Simulation summary

Compound & Case & Method & Remark & Energy of formation [eV] \\
\hline
CdSbSe$_{3}$ & neutral vacant Sb site in a sheet, 30-site supercell, all Δμ = 0 relative to the elemental phases & GGA-PBEsol & doubtful & 1.53 \\